Calculated properties

Formula, System, Functional, Remark, Nuclear quadrupole coupling constant C_Q of ²H [MHz], Quadrupolar asymmetry parameter η_Q
amorphous In-Zn oxide (In:Zn = 1:2), "H atom (neighbours Zn at 1.69 Å (which has 4 O), Zn at 1.71 Å (3 O), Zn at 2.15 Å (4 O); nearest O at 2.67 and 2.73 Å) at an O vacancy holding one H (charge +1; as H on metal; the missing O was bonded to 1 In and 3 Zn; nearest metals Zn at 1.7 Å, Zn at 2.0 Å, Zn at 2.3 Å, In at 2.8 Å and In at 3.1 Å)", DFT-r2SCAN, "such values missed their lab check, which had only other elements; a learned potential made the glass; includes a lasting rearrangement of the glass; the sign means little, as η is near 1", -0.043, 0.94
amorphous-phase Ga2O3, "H atom (of a hydroxyl; nearest O at 1.015 and 1.60 Å; its O has Ga at 1.88 Å (which has 4 O), Ga at 1.88 Å (5 O)) at interstitial H (charge -1; as a hydroxyl; nearest metals Ga at 2.4 Å, Ga at 2.4 Å, Ga at 2.5 Å, Ga at 3.0 Å and Ga at 3.2 Å)", LAK on r2SCAN geometries, "such values missed their lab check, which had only other elements; a learned potential made the glass; metals trap two of the electrons", 0.157, 0.18
amorphous indium-gallium oxide (1:2 In:Ga), "H atom (of a hydroxyl; nearest O at 0.979 and 1.85 Å; its O has In at 2.17 Å (which has 5 O), In at 2.19 Å (6 O)) at an O vacancy holding two H (charge +2; as one H on metal and a hydroxyl; the missing O was bonded to 2 Ga; nearest metals Ga at 1.8 Å, Ga at 2.0 Å, Ga at 2.7 Å, In at 3.3 Å and In at 3.5 Å)", LAK on r2SCAN geometries, "such values missed their lab check, which had only other elements; a learned potential made the glass", 0.250, 0.07
amorphous In-Ga-Zn oxide (In:Ga:Zn = 2:3:1), "H atom (neighbours Ga at 1.65 Å (which has 3 O), In at 2.07 Å (5 O); nearest O at 2.63 and 2.67 Å) at an O vacancy holding one H (charge +1; as H on metal; the missing O was bonded to 1 In, 2 Ga and 1 Zn; nearest metals Ga at 1.8 Å, Zn at 2.2 Å, In at 2.4 Å, Ga at 3.1 Å and Zn at 3.5 Å)", HSE06 on r2SCAN geometries, "such values missed their lab check, which had only other elements; a learned potential made the glass; includes a lasting rearrangement of the glass", 0.078, 0.05
amorphous indium-gallium oxide (2:1 In:Ga), "H atom (of a hydroxyl; nearest O at 0.998 and 1.79 Å; its O has In at 2.12 Å (which has 6 O), In at 2.17 Å (6 O), In at 2.34 Å (6 O)) at interstitial H (charge +1; as a hydroxyl; nearest metals In at 2.4 Å, In at 2.4 Å, In at 2.7 Å, Ga at 2.7 Å and Ga at 2.9 Å)", LAK on r2SCAN geometries, "such values missed their lab check, which had only other elements; a learned potential made the glass", 0.197, 0.09
amorphous In-Ga-Zn oxide (In:Ga:Zn = 2:1:2), "H atom (of a hydroxyl; nearest O at 0.979 and 1.86 Å; its O has In at 2.07 Å (which has 6 O), In at 2.17 Å (5 O)) at interstitial H (charge +1; as a hydroxyl; nearest metals In at 2.5 Å, In at 2.5 Å, In at 2.7 Å, Zn at 3.0 Å and In at 3.3 Å)", DFT-r2SCAN, "such values missed their lab check, which had only other elements; a learned potential made the glass", 0.248, 0.05
amorphous indium-zinc oxide (1:5 In:Zn), "H atom (of a hydroxyl; nearest O at 1.025 and 1.49 Å; its O has Zn at 1.94 Å (which has 4 O), In at 2.02 Å (4 O)) at an O vacancy holding two H (charge +2; as one H on metal and a hydroxyl; the missing O was bonded to 2 In and 2 Zn; nearest metals Zn at 1.9 Å, Zn at 1.9 Å, In at 2.6 Å, In at 2.9 Å and Zn at 3.3 Å)", LAK on r2SCAN geometries, "such values missed their lab check, which had only other elements; a learned potential made the glass", 0.138, 0.22
"InGaZnO4 (amorphous, low density, 5.24 g/cm³)", "H atom (of a hydroxyl; nearest O at 0.968 and 2.32 Å; its O has Zn at 1.91 Å (which has 3 O), Zn at 1.95 Å (4 O)) at interstitial H (charge +1; as a hydroxyl; nearest metals Zn at 2.5 Å, Zn at 2.6 Å, Ga at 3.3 Å, Zn at 3.4 Å and In at 3.4 Å)", DFT-r2SCAN, "such values missed their lab check, which had only other elements; a learned potential made the glass; includes a lasting rearrangement of the glass", 0.289, 0.06